Calculated properties

Formula; Symmetry; Case; Theory; Remark; Result
wurtzite Zn0.67Mg0.33O with 8.33% of the anions replaced by Se; -; unstressed, one Zn32Mg16O44Se4 SQS, uniform polarity inversion across the flat-layer hexagonal state; DFT (PBEsol); not checked against measurements; "switching barrier 110.7 meV per formula unit; energy of the reversed state relative to the start, with the dopants left in place 7.9 meV per formula unit; spontaneous polarization (half the charge switched along c) 78.6 μC/cm²"
Be/Zr co-substituted GaN in the layered hexagonal phase, kept flat, with cation-site fractions of 8.33% and 8.33%, respectively; -; no applied stress, one SQS realization with cell contents Ga40Be4Zr4N48; r²SCAN+rVV10; -; "effective coordination number of Ga 3.5; mean bond length of Ga 1.939 Å; effective coordination number of Be 3.0; mean bond length of Be 1.756 Å; effective coordination number of Zr 4.2; mean bond length of Zr 2.063 Å"
aluminum arsenide; F-43m; shear plane (110), shear direction [001], remaining stresses zero; DFT (r2SCAN); -; "true shear stress (at 1.4% shear strain) 0.83 GPa; true shear stress (at 3.5% shear strain) 2.05 GPa; true shear stress (at 7% shear strain) 4.10 GPa; true shear stress (at 10.5% shear strain) 6.15 GPa; true shear stress (at 14% shear strain) 8.22 GPa; true shear stress (at 17.5% shear strain) 10.3 GPa"
α-cristobalite SiO2(101) with 4.9 single silanols per nm²; -; "reaction O-Zr(MeCp)2(OMe)* + H2O → O-Zr(MeCp)2(OH)* + MeOH (co-reactant's ligand exchange; following O-H* + Zr(MeCp)2Me(OMe) → O-Zr(MeCp)2(OMe)* + CH4; the grafted Zr is bonded to one O of the surface), 1.63 nm² cell"; rev-vdW-DF2//r²SCAN+rVV10; "r2SCAN+rVV10 missed its lab check on barriers; a higher saddle may lie on the way"; "activation barrier (from the adsorbed state) 0.79 eV; transition-state energy (relative to the separated reactants) 0.30 eV; reverse barrier (from the adsorbed products) 0.71 eV"
SiF3–OSiH3 + H2O (aqueous Si–O cleavage assisted by HF, SiO2 cluster model); -; microsolvated by 3 extra waters, 1 mol/L etchant, associative route; PBE0-D3(BJ)/SMD//B3LYP-D4; "this method missed its lab check; another of the molecules may react from a side branch more easily"; "Gibbs energy barrier at 25 °C (largest rise from the reactants or any minimum reached first) 45.7 kJ/mol; log10 of the Eyring rate per bond in s⁻¹ (25 °C, 1 mol/L of etchant) 4.8"
amorphous oxide of In and Ga in the atomic ratio 1:5; -; metal with the most spin at an O vacancy (charge +1); HSE06 on r²SCAN geometries; "not checked against measurements; a learned potential made the glass; this method's Ga and In couplings were 30 to 70% too small in two measured radicals; the isotropic part lacks core polarization; such forms are almost never the stable ones; some sites may ionize in a larger cell; some sites aren't minima in HSE06"; "isotropic ⁶⁹Ga hyperfine coupling (mean over 22 sites where that is Ga) 2093 MHz; isotropic ⁶⁹Ga hyperfine coupling (lowest of 22 sites where that is Ga) 1134 MHz; isotropic ⁶⁹Ga hyperfine coupling (highest of 22 sites where that is Ga) 4160 MHz; scatter (1σ) of the isotropic ⁶⁹Ga hyperfine coupling (over 22 sites where that is Ga) 853 MHz; isotropic ⁶⁹Ga hyperfine coupling (mean over the 19 sites where it's bonded to 3 O) 2160 MHz"
Al2O3 layer on the (0001) surface of Al0.25Ga0.75N; -; "Ga atom (bonded to 1 F at 1.83 Å and 3 N at 1.92 to 1.93 Å; bonded to the added F; 1.1 Å into the Al0.25Ga0.75N from the interface at the Ga face (0001) of Al0.25Ga0.75N) at a Ga dangling bond (backed by three N) with added F (charge 0; 0.2 Å into the Al0.25Ga0.75N from the interface at the Ga face (0001) of Al0.25Ga0.75N) in a stack"; HSE06 ΔSCF; "atoms' shifts narrowly missed their lab check; one small model of the interface; the glass has partly ordered"; core-level Ga 2p binding-energy shift (relative to the mean line inside the Al0.25Ga0.75N without the defect) 0.52 eV
an O vacancy near the interface of SiO2 on relaxed Si0.25Ge0.75(001); -; 1.6 Å into the amorphous SiO2 from interface 2, at a site bonded to 2 Si; DFT (r2SCAN); "one site in one model; the same calculation in HSE06 missed its lab check"; effective correlation energy U (charge +1) -2.26 eV
As dangling bond (backed by two Ga) with S in place of the As near the interface of Al2O3 on As-terminated GaAs(001); -; 0.7 Å into the GaAs from its upper (001) interface with Al2O3, arsenic-terminated (interface 1); hybrid DFT (HSE06); "one site in one model; shallow levels aren't counted"; stable charge across the gap of GaAs 0.00 e
substitutional Y on the Ru site in amorphous Ru70Ta30; -; mean of the per-site values; PBEsol on r²SCAN geometries; "not checked against measurements; a learned potential made the glass"; substitution energy (against bulk Y and bulk Ru) 0.81 eV
wurtzite GaN; P63mc; F on N's site next to In on Ga's site, charge +1, spin 1/2, about Cs symmetry, nucleus: Ga with 4 N at 1.93 to 1.95 Å, 3.26 Å from the atom with the most spin, mean of 2 alike; r²SCAN on HSE06 geometries; "this charge is never the stable one; the isotropic part lacks core polarization; in a test radical the isotropic part was over 25% off the all-electron value"; "isotropic ⁶⁹Ga hyperfine coupling a 35.8 MHz; axial ⁶⁹Ga hyperfine coupling b (A∥ = a + 2b) 2.23 MHz"
Si(100)-(2×1):F with F–Si–Si–F dimers; -; "N atom (in C6H18N3Ti; bonded to 2 C and Ti; one of 3 alike) of reacted Ti(NMe2)4 (split into C6H18FN3Ti (with F from the slab, with no bond to the surface) and C2H6N (on Si)), 0.85 nm⁻² coverage"; PBEsol ΔSCF on r²SCAN+rVV10 geometries; "its lab check passed, but had no case like this; other products may be lower"; core-level N 1s binding energy (from the vacuum level of the adsorbate-free surface, calibrated to one measured line) 403.84 eV
regular nitrogen atom near the interface of Si3N4 on silicon(001); -; 2.0 Å into the amorphous Si3N4 from interface 2, total charge +1, reaction: H in a bond of the channel → H on the interface's N; DFT (r2SCAN); "one path at one site in one model; only H's modes are counted; not checked against measurements"; "zero-point correction to the forward barrier (with hydrogen) -0.054 eV; zero-point correction to the forward barrier (with deuterium) -0.038 eV; zero-point correction to the reverse barrier (with hydrogen) -0.161 eV; zero-point correction to the reverse barrier (with deuterium) -0.114 eV; zero-point correction to the reaction energy (with hydrogen) 0.107 eV; zero-point correction to the reaction energy (with deuterium) 0.076 eV"
SiH3N(CH3)2 adsorbed on Si-terminated tetragonal WSi2(112) precovered with 4.8 CH3 per nm²; -; 1.24 nm² cell; r²SCAN+rVV10//rev-vdW-DF2; the same calculation in rev-vdW-DF2 missed its lab check on clean surfaces; adsorption energy (negative if bound) -0.34 eV
a-Y2Si2O7; -; reaction Y-O + NH3 → Y-NH2 + H-O of one molecule with one Y-O bond, for one 2.39 Å bond chosen for a low-energy transition state, attacked Y bonded to 8 O, leaving O bonded to 1 Si and 2 Y at 92° and 112° to that bond; rev-vdW-DF2 on r²SCAN+rVV10 geometries; "barely checked against measurements; a learned potential made the glass; other bonds change too; probably about 0.2 eV too low, to judge by coupled cluster on molecules; the search is unsure in glasses with a metal"; "transition-state energy (relative to the free gas and the empty glass) 0.32 eV; activation barrier (from the molecule's lowest state beside the bond) 0.48 eV"
vanadium aluminum carbide; P63/mmc; Zn in an interstitial position; optB86b-vdW on r²SCAN geometries; not checked against measurements; solution energy (against bulk Zn) 2.68 eV
gaseous GaCl3(OH2); -; name: aquatrichlorogallium; binary-encounter-Bethe (BEB) theory on G0W0 levels//ωB97X-D3(BJ); not checked against measurements; "electron-impact ionization rate coefficient (Maxwellian electrons, kT = 2 eV) 2.6e-16 m³/s; electron-impact ionization rate coefficient (Maxwellian electrons, kT = 3 eV) 2.6e-15 m³/s; electron-impact ionization rate coefficient (Maxwellian electrons, kT = 5 eV) 1.9e-14 m³/s; electron-impact ionization rate coefficient (Maxwellian electrons, kT = 10 eV) 1e-13 m³/s"
a-TeO2; -; reaction Te-O + HF → Te-F + H-O of one molecule with one Te-O bond, attack on the Te of an TeO4 unit at one 1.89 Å bond chosen for a low saddle point, leaving O shared by 2 Te with a bridging angle of 107°; PBE0-D3(BJ) on r²SCAN+rVV10 geometries; a learned potential made the glass; "theoretical gap of the cell at Γ (before the molecule comes) 4.59 eV; theoretical gap of the cell at Γ (with the molecule beside it, before it reacts) 4.55 eV; theoretical gap of the cell at Γ (in the product) 4.63 eV"
a-As2Se3; -; reaction As-As + HF → As-F + H-As of one molecule with one As-As bond, chosen typical bond 2.52 Å, attacked As 2×Se + 1×As, leaving As 2×Se + 1×As at 93°, 106° to the bond; PBE0-D3(BJ) on r²SCAN+rVV10 geometries; "the same calculation in r2SCAN+rVV10 missed its lab check on reaction energies; a learned potential made the glass"; reaction energy (from the free gas and the empty glass, negative if favourable) 0.72 eV
a-HfAl2O5; -; reaction Hf-O + H2 → Hf-H + H-O of one molecule with one Hf-O bond, attack on the Hf of an HfO7 unit at one 1.93 Å bond chosen for a low saddle point, leaving O shared by 2 Hf with a bridging angle of 150°; r²SCAN+rVV10; a learned potential made the glass; zero-point correction to the energy of the molecule beside the bond before it reacts (relative to the free gas and the empty glass) 0.18 eV
cassiterite (tin dioxide); -; Re-for-Sn substitution, energetically preferred configuration in each charge state; DD-r²SCAN; not checked against measurements; "transition level above valence band (+2/+1) 2.14 eV; pressure coefficient of the transition level's height above the valence band (+2/+1) 5 meV/GPa; pressure coefficient of the transition level's depth below the conduction band (+2/+1) 49 meV/GPa"
iridium oxide; P42/mnm; Cr diffusing by the vacancy mechanism, substitutional on the Ir site, paired with V_Ir; RPBE on r²SCAN geometries; not checked against measurements; solute-vacancy binding energy (positive if they attract) 0.01 eV
amorphous indium gallium zinc oxide with an atomic ratio of In:Ga:Zn = 3:1:1; -; Ga atom (bonded to 4 O at 1.82 to 1.86 Å), pristine, quenched model 8; HSE06 on r²SCAN geometries; "such values missed their lab check; a learned potential made the glass"; quadrupole coupling C_Q of ⁷¹Ga 15.4 MHz
rutile titanium dioxide; P42/mnm; Re-for-Ti substitution, overall spin moment 3 μB when the defect charge is 0, 4 μB when it is -1; DD-r²SCAN; "the spin is unsure; depends on the cell's size; from an extrapolated curve; such barriers missed their lab check, and real ones can be far lower"; "classical capture barrier from the configuration-coordinate curves (electron capture at charge 0) 0.06 eV; Marcus capture barrier (electron capture at charge 0) 0.06 eV"